Calculated properties

Compound, Space group, Case, Theory, Remark, Result
single CuInP2S6-type layer of CuInP2S6, -, "at +1% biaxial strain, in a form with the mobile ion in the middle plane, moved towards the phosphorus, on the polar form's lattice", r²SCAN+rVV10, not checked against measurements, relative energy (polar phase taken as zero) 274.63 meV per 10-atom cell
diamond-cubic germanium, -, interstitial palladium, r²SCAN with HSE06 band edges, a lower state may be missing; a further charge may be stable; this method missed its lab check, only thermodynamically stable charge state 0.00 e
"NH2/NH-terminated β-Si3N4(0001) (6.0 NH2 nm⁻², 6.0 NH nm⁻²)", -, "band of the antisymmetric N-H stretch of hydrogen-bonded NH2 bonded to Si (one mode per cell) at the reacting site after the step N-H* + HfCp(NMe2)3 → N-Hf(C5H5)(NMe2)2* + HNMe2, in-plane cell area of 1.5 nm²", PBEsol, not checked against measurements; the product may have lower forms, "integrated IR absorption intensity per cell, polarised along the surface normal 36 km/mol"
reaction TiNCl* + H* → TiN* + HCl* on N/Ti-terminated TiN(100), -, -, RPBE//rev-vdW-DF2, "freeing the products takes more than this barrier; a lower minimum lies just before the saddle; only an estimate, as no saddle converged; a reactant or product has no intact minimum", E_a relative to separately adsorbed reactants 2.12 eV
Si-O bond breaking by H3PO4 in the water-solvated Si(CH3)3-OH cluster model of a low-permittivity organosilicate, -, "3 extra explicit H2O, [etchant] = 1 M, direct route, no adduct", B3LYP-D4/C-PCM, this method missed its lab check; a structure keeps a stray imaginary mode, Gibbs free energy increase at 25 °C between the two points that define the ωB97M-V barrier 92.3 kJ/mol
splitting of AlH(CH3)2F* into AlH(CH3)F* and CH3* on the RuAl(100) surface with aluminum as the outermost layer, -, -, rev-vdW-DF2, this method puts whole depositions too far uphill, "energy change of the surface reaction, each species adsorbed on its own 0.00 eV"
"Si(100)-(2×1), with one Cl on each dimer atom, after replacing 0.8 Cl per nm² by F", -, 1.18 nm² cell, HSE06//r²SCAN+rVV10, r2SCAN+rVV10 missed its lab check on level shifts, "vacuum level shift relative to the unmodified surface, referenced to the electrostatic potential deep in the slab 0.06 eV"
anatase titania, I4_1/amd, "substitutional iridium on the titanium site, growth conditions chosen to minimise the dopant's formation energy, chemical potentials of -0.66 eV (Ir) and -7.8 eV (Ti) referenced to the elements", r²SCAN with HSE06 band edges, an unsure finite-size correction; not checked against measurements, "E_f(q = +5, E_F = E_VBM) -4.17 eV"
CH3CHCHCH2 adsorbed on the Rh (111) facet, -, -, rev-vdW-DF2, this method missed its lab check, "E_f (vs. CH4(g), H2(g)) 2.14 eV"
InGaZnO4 quenched into the amorphous state at 3 K ps⁻¹, -, "O atom (bonded to 2 In and 1 Ga; 2.54 Å from the defect) at an O vacancy holding one H (charge +1; as H on metal; the missing O was bonded to 3 In and 1 Zn; nearest metals In at 2.1 Å, In at 2.1 Å, In at 2.5 Å, Zn at 2.7 Å and Ga at 3.1 Å)", LAK on r²SCAN geometries, such values missed their lab check; a learned potential made the glass, C_Q (e²qQ/h) of ¹⁷O 5.10 MHz
CH3CHO adsorbed on the Co (0001) facet, -, -, optB88-vdW//rev-vdW-DF2, the same calculation in rev-vdW-DF2 missed its lab check on binding energies, Gibbs adsorption energy within the harmonic approximation at 200 °C and 10 Pa 0.37 eV; Gibbs adsorption energy within the harmonic approximation at 300 °C and 10 Pa 0.64 eV; Gibbs adsorption energy within the harmonic approximation at 400 °C and 10 Pa 0.90 eV
tungsten, Im-3m, "hop of a single Al impurity into an adjacent W vacancy, 2.74 Å hop along (0.5, 0.5, 0.5) in fractional coordinates", RPBE, not checked against measurements, forward hop barrier 0.55 eV